Simulation summary

Compound & Symmetry & Functional & Result \\
\hline
rhombohedral ZnAlSbTe(11$\bar{2}$0) surface & R3m & band alignment (HSE06, as a correction to r2SCAN+rVV10) & CBM energy above the H⁺/H₂ level at pH 7 (HSE06) 0.74 eV; depth of the valence band edge below the water oxidation level at pH 7 with the HSE06 hybrid functional 0.09 eV; min(HER margin, OER margin) at pH = 7 (HSE06, most stable surface) 0.09 eV \\
monoclinic Hf$_{15}$AgGe$_{16}$ & Cm & r2SCAN meta-GGA & magnetization M 0.00 Bohr magnetons per atom \\